Computed values

compound	system	functional	remark	result
interstitial H near the interface of amorphous Al2O3 on bixbyite In2O3(001)	0.9 Å into the bixbyite In2O3 from interface 1, bonded to 1 O at charge +1, bonded to 1 Al + 1 In at charge -1	HISS	one site in one model; includes a wider rearrangement of the stack; its depth differs with its charge; the same calculation in HSE06 missed its lab check	effective Hubbard correlation energy U of the defect at charge 0 -4.99 eV
Si occupying one C site near the interface between (11-20)-oriented 4H-SiC and its SiO2 overlayer	4H-SiC side of interface 1, depth 2.0 Å, site with 4 Si neighbors	r²SCAN	one site in one model; includes a wider rearrangement of the stack; the same calculation in HSE06 missed its lab check	effective Hubbard correlation energy U of the defect at charge +1 0.06 eV; effective Hubbard correlation energy U of the defect at charge 0 2.32 eV; effective Hubbard correlation energy U of the defect at charge -1 0.32 eV
N_O defect near the interface between amorphous Al2O3 and the amorphous InGa3Zn2O8 beneath it	mixed Al/Ga/Zn coordination (1/1/1), 0.2 Å inside a-InGa3Zn2O8 from interface 1	r²SCAN	one site in one model; not converged with the cell's size; the same calculation in HSE06 missed its lab check	effective Hubbard correlation energy U of the defect at charge 0 0.70 eV
In vacancy near the interface of HfO2 on In-terminated InAs(001)	in the InAs slab, 1.0 Å away from its lower cation-terminated (001) boundary with HfO2 (interface no. 2), bonded neighbours 2 As and 2 O	HSE06	one site in one model; the defect moves or rebonds away from this site; this method missed its lab check	effective Hubbard correlation energy U of the defect at charge +2 -0.53 eV; effective Hubbard correlation energy U of the defect at charge +1 0.96 eV; effective Hubbard correlation energy U of the defect at charge 0 -0.29 eV
Zn_Hf defect near the interface between amorphous HfO2 and the amorphous InGaZnO4 beneath it	z = 2.6 Å into a-HfO2 (z = 0 at interface 2), bonding neighbors: 6 O	r²SCAN	one site in one model; includes a wider rearrangement of the stack; the same calculation in HSE06 missed its lab check	effective Hubbard correlation energy U of the defect at charge -1 -0.20 eV
interstitial O near the interface of SiO2 on the polar faces of GaN	5.1 Å into the GaN from interface 2, the N face, (000-1), of GaN against SiO2, bonded to 4 Ga at charge +2, bonded to 3 Ga at charge -2	r²SCAN	one site in one model; includes a wider rearrangement of the stack; the defect moves or rebonds away from this site; the same calculation in HSE06 missed its lab check	effective Hubbard correlation energy U of the defect at charge +1 0.00 eV; effective Hubbard correlation energy U of the defect at charge 0 1.64 eV
interstitial O near the SiO2/Si0.5Ge0.5(001) interface, with Si0.5Ge0.5 strained to match Si	3.7 Å from interface 2 on the a-SiO2 side, q = 0: 1 O + 1 Si neighbours, q = -2: 2 Si neighbours	r²SCAN	one site in one model; not converged with the cell's size; its depth differs with its charge; the same calculation in HSE06 missed its lab check	effective Hubbard correlation energy U of the defect at charge -1 0.13 eV
near-interface H interstitial at Al2O3 on Al0.25Ga0.75N(0001)	interface 2: amorphous Al2O3 on the (000-1) N-terminated face of Al0.25Ga0.75N, site 4.6 Å into the Al2O3, bonded to 1 O at q = +1, to 1 Al at q = -1	HISS	one site in one model; its depth differs with its charge; the same calculation in HSE06 missed its lab check	effective Hubbard correlation energy U of the defect at charge 0 -3.59 eV
interstitial O near the interface of monoclinic HfO2(001) on amorphous SiO2	6.3 Å into the monoclinic HfO2 from interface 1, bonded to 3 Hf + 1 O at charge +2, bonded to 3 Hf at charge -2	r²SCAN	one site in one model; the defect moves or rebonds away from this site; its depth differs with its charge; the same calculation in HSE06 missed its lab check	effective Hubbard correlation energy U of the defect at charge -1 -0.35 eV
interstitial C near the interface of Al2O3 on 4H-SiC(0001)	1.1 Å into the amorphous Al2O3 from interface 1, the Si face, (0001), of 4H-SiC against Al2O3, bonded to 1 Al + 2 O at charge +2, bonded to 3 Al + 1 O at charge -2	HSE06	one site in one model; includes a wider rearrangement of the stack; its depth differs with its charge; this method missed its lab check	effective Hubbard correlation energy U of the defect at charge 0 1.08 eV